Within LAK on r²SCAN geometries, a Zn atom (bonded to 5 O; 3.26 Å from the defect) at an O vacancy (charge +2; the missing O was bonded to 1 In, 1 Ga and 1 Zn; nearest metals Zn at 2.5 Å, In at 2.8 Å, Ga at 2.9 Å, Ga at 3.2 Å and Zn at 3.3 Å) in a-In–Ga–Zn–O with cation ratio In:Ga:Zn = 1:2:1 (remark: such values missed their lab check; a learned potential made the glass) is found to have a ⁶⁷Zn quadrupolar coupling constant C_Q of 22.3 MHz. A Zn atom (bonded to 4 O; 2.55 Å from the defect) at interstitial H (charge -1; as a hydroxyl; nearest metals Zn at 2.3 Å, In at 2.4 Å, Zn at 2.5 Å, Zn at 2.6 Å and In at 3.1 Å) in amorphous indium-zinc oxide (1:2 In:Zn) was studied in LAK on r²SCAN geometries (remark: such values missed their lab check; a learned potential made the glass; it may ionize in a larger cell; metals trap two of the electrons, and in HSE06 such forms are almost never as stable as charge +1; includes a lasting rearrangement of the glass), where its ⁶⁷Zn quadrupolar coupling constant C_Q equals 24.4 MHz. Within HSE06 on r²SCAN geometries, a Zn atom (bonded to 4 O; 3.75 Å from the defect) at an O vacancy holding one H (charge -1; as H on metal; the missing O was bonded to 3 In and 1 Zn; nearest metals In at 1.8 Å, In at 2.2 Å, Zn at 2.2 Å, In at 2.3 Å and Zn at 3.7 Å) in a-In–Ga–Zn–O with cation ratio In:Ga:Zn = 2:1:2 (remark: such values missed their lab check; a learned potential made the glass; it may ionize in a larger cell; metals trap two of the electrons, and in HSE06 such forms are almost never as stable as charge +1) is found to have a ⁶⁷Zn quadrupolar coupling constant C_Q of -22.1 MHz. A Zn atom (bonded to 3 O; to 4 O without the defect; 1.53 Å from the defect) at an O vacancy (charge 0; the missing O was bonded to 1 In and 3 Zn; nearest metals Zn at 1.5 Å, Zn at 1.5 Å, In at 2.1 Å, Zn at 2.5 Å and Zn at 3.0 Å) in amorphous indium-zinc oxide (1:3 In:Zn) was studied in LAK on r²SCAN geometries (remark: such values missed their lab check; a learned potential made the glass; it may ionize in a larger cell; the sign means little, as η is near 1), where its ⁶⁷Zn quadrupolar coupling constant C_Q equals 13.3 MHz. Within HSE06 on r²SCAN geometries, a Zn atom (bonded to 4 O; 3.30 Å from the defect) at an O vacancy (charge +2; the missing O was bonded to 2 Ga and 1 Zn; nearest metals Zn at 2.2 Å, Ga at 2.4 Å, Ga at 2.9 Å, Zn at 3.3 Å and Ga at 3.3 Å) in amorphous gallium-zinc oxide (5:1 Ga:Zn) (remark: such values missed their lab check; a learned potential made the glass; includes a lasting rearrangement of the glass) is found to have a ⁶⁷Zn quadrupolar coupling constant C_Q of 34.6 MHz. Within HSE06 on r²SCAN geometries, a Zn atom (bonded to 3 O and 1 H; to 3 O without the defect; 1.73 Å from the defect) at an O vacancy with one H 2.3 Å away (charge -1; as H on metal; the missing O was bonded to 1 In, 1 Ga and 1 Zn; the metals nearest to the vacant site are Ga at 1.6 Å, In at 1.8 Å, Zn at 2.6 Å, Zn at 2.9 Å and Ga at 3.4 Å) in a-In–Ga–Zn–O with cation ratio In:Ga:Zn = 2:1:1 (remark: such values missed their lab check; a learned potential made the glass; metals trap two of the electrons, and in HSE06 such forms are almost never as stable as charge +1) is found to have a ⁶⁷Zn quadrupolar coupling constant C_Q of -22.0 MHz. Within LAK on r²SCAN geometries, a Zn atom (neighbours O at 1.89, 1.97, 2.01 and 2.02 Å; nearest metal Zn at 2.80 Å; 3.1 Å from the defect) at interstitial H (charge +1; as a hydroxyl; nearest metals Ga at 2.4 Å, Zn at 2.4 Å, Zn at 2.5 Å, Zn at 2.9 Å and Zn at 3.0 Å) in amorphous gallium-zinc oxide (1:2 Ga:Zn) (remark: such values missed their lab check; a learned potential made the glass; includes a lasting rearrangement of the glass) is found to have a ⁶⁷Zn quadrupolar coupling constant C_Q of -21.8 MHz and an asymmetry η<sub>Q</sub> of the quadrupole coupling tensor of 0.87. Within HSE06 on r²SCAN geometries, a Zn atom (bonded to 4 O; 2.89 Å from the defect) at an O vacancy (charge +2; the missing O was bonded to 1 In, 1 Ga and 2 Zn; nearest metals Ga at 2.2 Å, Zn at 2.2 Å, Zn at 2.3 Å, In at 2.5 Å and Zn at 2.9 Å) in a-In–Ga–Zn–O with cation ratio In:Ga:Zn = 1:3:6 (remark: such values missed their lab check; a learned potential made the glass) is found to have a ⁶⁷Zn quadrupolar coupling constant C_Q of -23.3 MHz. A Zn atom (bonded to 4 O; 3.63 Å from the defect) at an O vacancy holding one H (charge +1; as H on metal; the missing O was bonded to 2 Ga and 1 Zn; nearest metals Ga at 1.8 Å, Zn at 2.1 Å, Ga at 2.7 Å, Ga at 3.6 Å and Ga at 3.6 Å) in amorphous gallium-zinc oxide (2:1 Ga:Zn) was studied in HSE06 on r²SCAN geometries (remark: such values missed their lab check; a learned potential made the glass), where its ⁶⁷Zn quadrupolar coupling constant C_Q equals 8.6 MHz. A Zn atom (bonded to 4 O; 3.44 Å from the defect) at interstitial H (charge -1; as H on metal; nearest metals Zn at 1.7 Å, Zn at 1.8 Å, Zn at 2.8 Å, Zn at 3.3 Å and Zn at 3.4 Å) in amorphous gallium-zinc oxide (1:5 Ga:Zn) was studied in LAK on r²SCAN geometries (remark: such values missed their lab check; a learned potential made the glass; usually not the lowest form at this charge), where its ⁶⁷Zn quadrupolar coupling constant C_Q equals 30.0 MHz. A Zn atom (bonded to 4 O; 3.75 Å from the defect) at interstitial H (charge +1; as a hydroxyl; nearest metals Ga at 2.3 Å, Ga at 2.3 Å, Zn at 2.4 Å, Ga at 2.7 Å and Zn at 3.0 Å) in amorphous gallium-zinc oxide (1:1 Ga:Zn) was studied in r2SCAN meta-GGA (remark: such values missed their lab check; a learned potential made the glass; includes a lasting rearrangement of the glass), where its ⁶⁷Zn quadrupolar coupling constant C_Q equals 20.0 MHz and its asymmetry η<sub>Q</sub> of the quadrupole coupling tensor equals 0.65. Within r2SCAN meta-GGA, a Zn atom (bonded to 4 O; to 5 O without the defect; 3.89 Å from the defect) at interstitial H (charge +1; as a hydroxyl; nearest metals In at 2.6 Å, In at 2.7 Å, In at 2.8 Å, In at 2.9 Å and In at 3.0 Å) in amorphous indium-zinc oxide (2:1 In:Zn) (remark: such values missed their lab check; a learned potential made the glass) is found to have a ⁶⁷Zn quadrupolar coupling constant C_Q of -20.2 MHz and an asymmetry η<sub>Q</sub> of the quadrupole coupling tensor of 0.12.